First-principles data

PET-OMAD-S (machine-learned potential) gives As₃SSc₂Y₂ (Cmmm, #65) a formation energy from the elements of -1.63 eV atom⁻¹.